| crystal | case | functional | remark | result |
|---|---|---|---|---|
| O-vacancy defect with NH added, near the a-Al₂O₃/a-InGaZnO₄ heterointerface | 0.2 Å into the amorphous InGaZnO4 from interface 1 | HSE06 | one site in one model; a lower structure may be missing; includes a wider rearrangement of the stack; not checked against measurements | Eb (positive if bound) relative to an isolated NH radical at fixed charge +2 2.23 eV |
| O-vacancy defect with NH added, near the a-HfO₂/a-In₃GaZn₂O₈ heterointerface | 0.5 Å into the amorphous In3GaZn2O8 from interface 1 | HSE06 | one site in one model; the passivant doesn't stay bonded at the defect; not checked against measurements | Eb (positive if bound) relative to an isolated NH radical at fixed charge +1 3.78 eV |
| regular Si-Si bond with added NH near the interface of Si4O5N2 on Si(001) | 1.0 Å into the Si from interface 1 | HISS | one site in one model; a lower structure may be missing; not checked against measurements | Eb (positive if bound) relative to an isolated NH radical at fixed charge 0 5.38 eV; binding energy (positive if bound) relative to a free NH radical (Fermi level at the VBM of Si) 5.38 eV; binding energy (positive if bound) relative to a free NH radical (Fermi level at mid-gap of Si) 5.38 eV; binding energy (positive if bound) relative to a free NH radical (Fermi level at the CBM of Si) 5.38 eV |
| oxygen vacancy after NH addition in the near-interface region of an all-amorphous SiO₂-on-InGaZnO₄ stack (model #2) | 1.7 Å into the amorphous SiO2 from interface 1 | HSE06 | one site in one model; includes a wider rearrangement of the stack; not checked against measurements | Eb (positive if bound) relative to an isolated NH radical at fixed charge +2 3.84 eV; binding energy with respect to the gas-phase NH radical (positive when bound) for a Fermi level in the middle of the amorphous InGaZnO₄ band gap 5.03 eV |